Simulation summary

O-covered TiN(111) (1 ML O in the sites the next N layer would occupy), 1/3 of the O carrying H, reaction O-H* + SiMe3(NMe2) → O-SiMe3* + HNMe2 (SiMe3(NMe2) = (dimethylamino)trimethylsilane), 0.93 nm² cell | optB88-vdW//r2SCAN+rVV10 (remark: not checked against measurements) | reaction energy from the separated reactants to the adsorbed products: -1.01 eV | reaction energy including product desorption, relative to the separated reactants: -0.80 eV | ΔE_des (gaseous product): 0.21 eV
InP (F-43m), Bi on P's site at the coherent twin boundary on (111), a rotation twin, charge 0 | r2SCAN (VASP) (remark: not checked against measurements) | segregation energy at the site closest to the fault plane (negative = bound): -0.009 eV